Simulation summary

Calculations on Ag2Cu3Al2 (C2/m) (-2% uniaxial strain along [001]) with DFT (r2SCAN) yield a maximum first-shell Al–neighbour separation r$_{max}$ of 3.012 Å and a strain averaged over the two transverse directions of 0.966 %. With DFT (r2SCAN), we obtain for In2AlGaP3As (Cm) (+1% biaxial strain in the (010) plane) a maximum first-shell Al–neighbour separation r$_{max}$ of 2.474 Å and a perpendicular strain ε$_⊥$ along the (010) normal of -0.600 %. Calculations on AlAsIn$_3$P$_3$ (No. 38) with DFT (r2SCAN) yield a maximum first-shell Al–neighbour separation r$_{max}$ of 2.491 Å. With r2SCAN+rVV10, we obtain for AlBN$_2$ (No. 6) (under an applied pressure of 2.5 GPa) a maximum first-shell Al–neighbour separation r$_{max}$ of 1.963 Å and a ΔV/V$_0$ of -2.455 %. With hybrid DFT (HSE06), we obtain for AlB$_3$Ga$_2$N$_2$P$_4$ (No. 8) (ε$_{biax}$ = +1.5% in the (001) plane) a maximum first-shell Al–neighbour separation r$_{max}$ of 2.269 Å and a perpendicular strain ε$_⊥$ along the (001) normal of -0.962 %. Calculations on theta-aluminum oxide (No. 12) (-0.5% [010] uniaxial strain) with DFT (r2SCAN) yield a maximum first-shell Al–neighbour separation r$_{max}$ of 1.993 Å and a strain averaged over the two transverse directions of 0.110 %. Calculations on Al$_2$As$_3$B (No. 44) with DFT-PBEsol yield a maximum first-shell Al–neighbour separation r$_{max}$ of 2.461 Å. With DFT (r2SCAN), we obtain for Al$_2$GaN$_3$ (No. 71) a maximum first-shell Al–neighbour separation r$_{max}$ of 2.054 Å.